Calculated properties

HSE gives a magnesium–vacancy defect pair (Mg_Hf–V_O) in ordered Hf0.5Zr0.5O2 [#7] (polar orthorhombic phase, Hf and Zr in alternate (001) planes, charge +1, spin 1/2, on the O site with 2 Hf and 1 Zr at a mean 2.11 Å, about C1 symmetry, nucleus: Mg with 6 O at 2.06 to 2.31 Å, part of the defect, 2.21 Å from the atom with the most spin) (remark: this charge is never the stable one; the isotropic part lacks core polarization) a ²⁵Mg principal hyperfine coupling constant of smallest magnitude of 1.14 MHz, a ²⁵Mg principal hyperfine coupling constant of intermediate magnitude of 1.96 MHz and a largest-magnitude ²⁵Mg A-tensor eigenvalue of 2.01 MHz.